Calculated properties

gaseous PbOCl (name: chlorooxolead) was studied in binary-encounter-Bethe (BEB) theory on G0W0 levels//ωB97X-D3(BJ) (remark: this method missed its lab check; too low, as an outer core shell is left out), where its peak total electron-impact ionization cross section equals 9.22 Å².
Randomly placed Mo atoms on Al sites in CuAl2 (space group I4/mcm) (11.9 per 100 lattice sites, or 18% of the Al sites) was studied in GGA-PBEsol (remark: a cell changed shape, which a film might not allow), where its density of states at the Fermi level equals 0.42 states/(eV atom).
An O atom (of a hydroxyl; neighbours In at 2.18 Å (which has 6 O), In at 2.21 Å (6 O), In at 2.44 Å (6 O); H at 0.994 Å; 0.99 Å from the defect) at interstitial H (charge +1; as a hydroxyl; nearest metals Zn at 2.2 Å, In at 2.4 Å, In at 2.6 Å, Ga at 2.6 Å and In at 2.9 Å) in a-InGaZnO (In:Ga:Zn = 3:1:1) (convolved with a 1 eV broadening function, energies calibrated on the observed peak of ZnO) was studied in r2SCAN with half a core hole (remark: not checked against measurements; a learned potential made the glass), where its peak cross-section of the O K-edge absorption (1st of 3 peaks) equals 0.80 Mb, its peak cross-section of the O K-edge absorption (2nd of 3 peaks) equals 1.41 Mb and its peak cross-section of the O K-edge absorption (3rd of 3 peaks) equals 0.51 Mb.
a Pd adatom on bare NiAl(110) was studied in rev-vdW-DF2 (remark: the same calculation in r2SCAN+rVV10 missed its lab check on barriers), where its hopping diffusion barrier in the easiest direction equals 0.341 eV.
Within r²SCAN, O_i at the (111) twin boundary in MnP-type NiSi (solute concentration at the boundary of 1 atom/1.14 nm²) (remark: not checked against measurements; the cut leaves faces that lie above the crystal's plain ones) is found to have a Rice-Wang change in the work of separation per solute atom (negative if embrittling) (solute left where the cleavage finds it) of -1.16 eV, a change in the work of separation per area (solute left where the cleavage finds it) of -0.16 J/m² and a free-surface segregation energy from its most stable form, which pushes one Ni off its site into an interstice, in bulk NiSi (negative if bound) (solute left where the cleavage finds it) of -3.13 eV.
N on P's site at the P core of the 30° Shockley partial in BP (space group F-43m) (Burgers vector 1/6⟨112⟩, line along ⟨110⟩, glide plane (111), core structure: glide set, with its core atoms paired along the line, one defect per 12.8 Å of line) was studied in HSE06 on r2SCAN geometries (remark: the same calculation in r2SCAN missed its lab check in Si), where its binding energy to the dislocation (positive if they attract, charge 0) equals 0.76 eV.
Within LDA, antipolar orthorhombic Pbca Hf0.5Zr0.5O2 with a scandium cation fraction of 12.5% and a compensating oxygen-vacancy concentration of 3.12% of O sites (film constrained in plane to the (111) net of the polar phase, biaxially strained by -2%, own lowest-energy orientation, alloy modeled by one Hf14Zr14Sc4O62 SQS) (remark: not checked against measurements; the polar phase is strongly distorted) is found to have an energy relative to the polar Pca21 film of 5.3 meV per formula unit.
An N atom (in C12H29N3Ta; bonded to C and Ta) of the adsorbed product of the step O-H* + Ta(NtBu)(NEt2)3 → O-Ta(NtBu)(NEt2)2* + HNEt2 on hydroxylated monoclinic HfO2(001) surface (7.6 bridging OH/nm²) (surface coverage 0.95 nm⁻²) was studied in r2SCAN+rVV10 (remark: the product may have lower forms), where its bond length N-C equals 1.44 Å, its bond length N-Ta equals 1.78 Å and its height above the adsorbate-free surface's top heavy atom equals 2.2 Å.